| compound | symmetry | case | functional | remark | result |
|---|---|---|---|---|---|
| gaseous GaMe2(NH2)⁻ | - | doublet, anion of: amidodimethylgallium | ωB97X-D3(BJ) | the ion is at best metastable | zero point energy (ZPE) 2.584 eV |
| (111) face of bare iridium | - | ordered monolayer of the thiol C8H18S (R-SH → RS* + ½ H2, R = octyl), 4.49 molecules per nm², 2 per cell | rev-vdW-DF2 | not checked against measurements | WF of the uncoated surface 5.79 eV |
| gas-phase dissociative ionization e⁻ + RhCp(CO)(PMe3) → RhCp(CO)⁺ + PMe3 + 2 e⁻ | - | - | PBE0-D3(BJ)//ωB97X-D3(BJ) | not checked against measurements | 0 K thermochemical limit for the reaction 9.41 eV |
| α-quartz silicon(IV) oxide | - | Si self-interstitial (Siᵢ), net spin 1 μB at charge +3 and 0 μB at charge +2 | r²SCAN | one charge is never the lowest (negative U); an unsure charge correction; this method missed its lab check | (2+/3+) defect level above the top of the valence band 0.83 eV; (2+/3+) defect level below the bottom of the conduction band 5.78 eV |
| bare copper(111) | - | RuO4 adsorbed on a full inhibitor layer of diethyl sulfide (bound by Et2S → C4H9S* + ½ H2; 2.7 per nm²), 1.48 nm² cell | transition-state theory on rev-vdW-DF2//r²SCAN+rVV10 | not checked against measurements; the inhibitors move aside, over an unknown barrier; with estimated vibrations | activation energy for molecular desorption from the Arrhenius equation at 250 °C 2.63 eV; log10 of the molecular desorption rate constant in s⁻¹ at 150 °C -14.4; log10 of the molecular desorption rate constant in s⁻¹ at 250 °C -8.4; log10 of the molecular desorption rate constant in s⁻¹ at 350 °C -4.3 |
| elemental silicon(211) surface | Fd-3m | 18.9 Å slab, a cut that shares one atomic plane's atoms between the two sides, reconstructed in a cell of 3.85 × 18.84 Å | r²SCAN | may depend on the slab's thickness; the slab may have begun to change phase, so it may depend on the thickness; may be a surface state | ionization energy from the highest occupied level 4.92 eV |
| ferroelectric orthorhombic hafnium(IV) oxide | - | Mo diffusing interstitially, path: the lowest for long-range travel along one line, charge +2 | r²SCAN | a change of spin could lower the barrier; a rival form or path lies close; not checked against measurements | migration volume (positive if pressure raises the barrier) -0.1 Å3; strain derivative of the migration barrier for biaxial strain in the (001) plane (tensile positive) 75 meV/%; change in migration barrier per unit tensile strain, uniaxial stress along [100] 3 meV/% |
| gas-phase dissociation PH(tBu) → P(tBu) + H | - | - | PBE0-D3(BJ)//ωB97X-D3(BJ) | not checked against measurements | BDE at 0 K 3.15 eV |
| interstitial H in non-crystalline In₂O₃ | - | 180-atom sample no. 4, Fermi level at the conduction band minimum, against ½H2 | DD-PBE0 | a learned potential made the glass; the activation energy is too high, to judge by measurements | E_f + E_m (lowest formation energy, long-range migration barrier), q = +1 -0.07 eV |
| Ru(tmm)(CO)* dissociation to Ru(CO)* + tmm* on the (10-11) facet of ruthenium | - | tmm: trimethylenemethane | optB88-vdW//rev-vdW-DF2 | this method puts whole depositions too far uphill | Δ_rE for separately adsorbed species -0.08 eV |
| gas-phase dissociation MoO2(acac)2⁺ → MoO2(acac) + acac⁺ (rearranged) | - | acac: acetylacetonato | ωB97M-V//ωB97X-D3(BJ) | not checked against measurements | energy of dissociation at 0 K 3.23 eV |
| 2H-WS2 (P63/mmc) with V on 2% of the W sites (3.7×10²⁰ cm⁻³) | - | bulk layered crystal, periodic array of neutral dopants, at the undoped r2SCAN+rVV10 lattice, site symmetry -6m2 | r²SCAN+rVV10 | not checked against measurements | average first-shell distance around vanadium 2.358 Å; displacement of the V atom from its ideal lattice site 0.00 Å; avg. NN bond length of the replaced host atom (undoped) 2.409 Å |